Computed values

GaIn₄N₅ [P2₁, #4] by r²SCAN, without spin-orbit coupling, averaged at 300 K, over all directions => mean hole mass 1.58 mₑ